First-principles data

Mo₆LaSe₈ (R3̄) by MACE-MPA-0 (machine-learned potential) -> formation energy -0.76 eV/atom
TaSi₄CGe₄ (Imm2) by r2SCAN -> formation energy 0.23 eV/atom
KLaSn₂O₆ (Fm3̄m) by MACE-MPA-0 (machine-learned potential) -> formation energy -2.17 eV/atom
NaCl-type CdTe by MACE-MPA-0 (machine-learned potential) -> formation energy -0.31 eV/atom; vs observed: CdTe (F-43m): formation enthalpy -92 kJ/mol (298 K)
W₂MoSe₉ (P3̄m1) by SCAN (remark: doubtful: it includes the strain energy of another functional's geometry) -> formation energy 0.29 eV/atom
Na2H2OS (Pm) by LDA -> formation energy -1.12 eV/atom
Hg₆SSe₃Te₂ (P3m1) by PET-OMat-S+D3(BJ) (machine-learned potential) -> formation energy -0.12 eV/atom
SrCu₃AuSb₂ (R3m) by PBEsol -> formation energy -0.25 eV/atom
Ge₂BiGaTe₅ (R3m) by LDA -> formation energy -0.13 eV/atom
3R-MoSSe by TPSS (remark: doubtful: it includes the strain energy of another functional's geometry) -> formation energy -0.76 eV/atom
Hf₃TeSSe₄ (Cm) by PBEsol -> formation energy -1.28 eV/atom
B₄N₃Sb (C2/m) by r2SCAN+SOC (remark: doubtful: it includes the strain energy of another functional's geometry) -> formation energy -0.70 eV/atom